Calculated properties

GGA-PBE predicts that Si substituting for Ga in Cu2InGaSe4 (space group I-4) (1 in 4) has a lattice parameter a of 5.778 Å, a c of 11.56 Å, an average of the 4 shortest interatomic distances from the doping site of 2.450 Å and a ΔV_atom/V_atom of 0.170 %.
HSE06+D3(BJ) gives the (11-20) surface of Cd2SSe (space group P3m1) (6.4 Å film) a calculated minimum direct band gap of 2.770 eV.
GGA-PBE predicts that the (110) facet of Fe2CoPd (space group P4/mmm) (7.8 Å thick layer) has a net magnetic moment μ of 2.01 μB/atom.
r²SCAN predicts that the (111) facet of Al (9.2 Å thick layer) has an average nearest-neighbor distance ⟨d_NN⟩ of 2.825 Å, a slab thickness d between the centres of the outermost atoms of 6.981 Å and a separation of the closest pair of atoms of 2.825 Å.
r²SCAN+D3(BJ)-ATM predicts that the (110) facet of BSbO4 (space group I41/amd) (8.9 Å thick layer) has an E_vac − E_VBM of 8.50 eV.
GGA-PBEsol predicts that the (100) surface of TiWNi4 (space group C2/m) (7.7 Å film) has a γ_surf of 2.91 J/m2.
GGA-PBE gives Y2ScGaAlN5 (space group Cm) an effective mass of electrons of 0.37 m_e.
GGA-PBEsol gives a Mn atom occupying a Co lattice site in CoB (space group Pnma) (substituted fraction x = 1/16) a density of states within about 0.4 eV of the Fermi energy of 0.430 states/eV per atom, a spin polarization near the Fermi level of -17.55 %, a total magnetic moment per cell of 1.658 μ_B and a largest local magnetic moment (spin contribution) of 1.019 μ_B.